Compound; Symmetry; Functional; Lowest optical phonon frequency at Γ (imaginary shown as negative) [cm⁻¹]; Average lattice thermal conductivity at 300 K [W m-1 K-1]; Isotropic average of the lattice thermal conductivity tensor at 300 K in the absence of isotopic disorder [W m-1 K-1]
Ga2SSe2; Imm2; PET-OMat-S (machine-learned potential); 83.06; 7.451; 7.626